Computed values

At the rVV10 level, the (100) face of SrPtGe<sub>3</sub> in I4mm (thickness t = 4.5 Å) (remark: doubtful) shows a density of states within about 0.2 eV of the Fermi energy of 0.688 states/eV per atom. At the PBEsol+SOC level, Zr<sub>2</sub>ZnAl in I4/mmm shows a density of states within about 0.2 eV of the Fermi energy of 0.776 states/eV per atom and a mean Fermi velocity ⟨v<sub>F</sub>⟩ of 3.835 10⁵ m/s. At the DFT-LDA level, a (100) film of In2Te (about 9 Å thick) shows a density of states within about 0.2 eV of the Fermi energy of 0.349 states/eV per atom. At the r2SCAN+SOC level, the (100) face of Nb<sub>4</sub>Pt in Fmmm (thickness t = 3.4 Å) (remark: doubtful) shows a density of states within about 0.2 eV of the Fermi energy of 1.086 states/eV per atom. At the r2SCAN meta-GGA level, FeCo<sub>2</sub>Ni<sub>4</sub> in R3m shows a density of states within about 0.2 eV of the Fermi energy of 0.919 states/eV per atom, a spin polarisation of the electronic states near the Fermi level of -70.41 % and a largest atomic spin magnetic moment of 2.878 μB. At the r2SCAN meta-GGA level, Ir<sub>2</sub>InGa in P4/mmm shows a density of states within about 0.2 eV of the Fermi energy of 0.297 states/eV per atom and a mean Fermi velocity ⟨v<sub>F</sub>⟩ of 8.131 10⁵ m/s. At the N12 level, SrNbO<sub>3</sub> in I4/mcm shows a density of states within about 0.2 eV of the Fermi energy of 0.280 states/eV per atom. At the HSE06 hybrid DFT level, the (100) surface of NiCu2Al in I4/mmm (7.0 Å film) shows a density of states within about 0.2 eV of the Fermi energy of 0.298 states/eV per atom. According to BLYP, CsSnSb in C2/m has a density of states within about 0.2 eV of the Fermi energy of 0.140 states/eV per atom. According to HSE06 hybrid DFT, the (110) face of TaRh<sub>5</sub>Ga<sub>4</sub> in P4/mmm (thickness t = 6.2 Å) (remark: doubtful) has a density of states within about 0.2 eV of the Fermi energy of 0.429 states/eV per atom. At the rVV10 level, the (110) face of MgZrPd<sub>2</sub> in Fm-3m (thickness t = 6.9 Å) (remark: doubtful) shows a density of states within about 0.2 eV of the Fermi energy of 0.771 states/eV per atom. According to vdW-DF3-opt1, the (100) surface of LaNiAgSi2 in P4/nmm (4.2 Å film) (remark: doubtful) has a density of states within about 0.2 eV of the Fermi energy of 0.515 states/eV per atom.